Computed values

an O vacancy near the interface of amorphous SiO2 on β-Ga2O3(010) (0.8 Å into the β-Ga2O3 from interface 1, at a site bonded to 2 Ga + 1 Si) was studied in r2SCAN meta-GGA (remark: one site in one model; includes a wider rearrangement of the stack; the same calculation in HSE06 missed its lab check), where its (+2/0) trap energy level above the β-Ga<sub>2</sub>O<sub>3</sub> valence band (E<sub>T</sub> − E<sub>V</sub>) equals 2.06 eV.